Task: estimate the DFT-PBEsol result for monoclinic MnFe$_4$Ni$_3$ in No. 5 (remark: doubtful).
Answer: heat of formation 0.02 eV per atom

Task: estimate the DFT-r2SCAN result for tetragonal CoAu$_4$Ni$_2$Cu in No. 99 (remark: doubtful).
Answer: heat of formation 0.11 eV per atom

Task: estimate the DFT (LDA) result for trigonal SiBi$_4$Se$_7$ in No. 164.
Answer: heat of formation -0.29 eV per atom

Q: What does PET-OMat-S (machine-learned potential) give for tetragonal ordered Pt$_2$Ge$_{0.5}$Si$_{0.5}$ in No. 123?
A: The heat of formation is -0.56 eV per atom.

Task: estimate the vdW-DF3-opt2 result for tetragonal Sc$_2$Ti$_2$BiSb in No. 107 (remark: doubtful: it includes the strain energy of another functional's geometry).
Answer: heat of formation -0.58 eV per atom

Q: What does DFT-PBEsol give for rhombohedral SrMgSSe in No. 160?
A: The heat of formation is -1.69 eV per atom.

Task: estimate the r2SCAN+rVV10 result for MgSiSe3 in C2/c (remark: doubtful: it includes the strain energy of another functional's geometry).
Answer: heat of formation -0.81 eV per atom

Task: estimate the PET-OMat-S (machine-learned potential) result for monoclinic ordered Sn$_{0.25}$Ge$_{0.75}$S$_{0.25}$Se$_{0.75}$ in No. 8.
Answer: heat of formation -0.27 eV per atom

Q: What does DFT-PBEsol give for W2Ru6SiGe3 in I4mm?
A: The heat of formation is -0.25 eV per atom.

Task: estimate the DFT-HSE06 result for tetragonal Fe$_4$Co$_5$ in No. 139.
Answer: heat of formation -0.34 eV per atom

Q: What does DFT-HSE06 give for trigonal Rb$_2$NaMnH$_6$ in No. 164 (remark: doubtful: it includes the strain energy of another functional's geometry)?
A: The heat of formation is -0.13 eV per atom.

Q: What does PET-OMat-S (machine-learned potential) give for tetragonal LaRhPdSbAs in No. 129?
A: The heat of formation is -0.98 eV per atom.